At the SevenNet-l3i5 (machine-learned potential) level, Ti₂GaS in R3m shows an elastic modulus C44 of 69.37 GPa, a ν (Hill average) of 0.351, a longitudinal acoustic velocity (polycrystalline average) of 5.848 km s⁻¹, a polycrystalline transverse sound velocity of 2.800 km s⁻¹ and a θD^el of 370.9 K. At the rVV10 level, Nb2GeC MAX phase in P63/mmc shows a density of states within about 0.2 eV of the Fermi energy of 0.396 states/eV per atom. At the LDA level, TiIn3 in I4/mmm shows a θD^el of 302.2 K. According to PBEsol, AlVO4 in F-43m (-1% biaxial strain in the (001) plane) has an average volume per atom of 21 Å^3/atom. At the WC level, GaSb₆P₂As₅ in R3m shows a density of states within about 0.4 eV of the Fermi energy of 0.263 states/eV per atom. At the OFR2 level, SnTaNbO₆ in Cm shows an electron band mass of 0.98 m_0. According to PBEsol, Co2NiIn3 in P4/mmm has a density of states within about 0.4 eV of the Fermi energy of 0.705 states/eV per atom, a spin polarisation near the Fermi level of -11.20 %, a highest Gamma-point phonon wavenumber of the calculated cell of 218.5 cm^-1 and a largest on-site spin moment of 0.615 Bohr magnetons. At the PBEsol level, MgB₂GeO₆ in R-3 (+4.5% biaxial strain in the (11-20) plane) shows an average volume per atom of 9 Å^3/atom. According to r²SCAN, CsLi₂CeCl₆ in R-3 has a largest on-site spin moment of 0.994 Bohr magnetons. According to PBEsol, RbLiZn₃O₄ in Cm has an average volume per atom of 13 Å^3/atom. According to MACE-MPA-0 (machine-learned potential), Cd7S5SeTe in R3m has an average volume per atom of 22 Å^3/atom. According to optB88-vdW, WNb₂C₃ in Cm (remark: doubtful: it includes the strain energy of another functional's geometry) has a formation enthalpy of -0.2 eV per atom.